First-principles data

## MoW2Al6 (C222)
PBEsol+DMFT results
largest long-lived d-shell local moment in the paramagnetic state: 0.208 Bohr magnetons
largest unscreened (instantaneous) d-shell local moment: 1.778 Bohr magnetons
quasiparticle mass renormalization: 1.047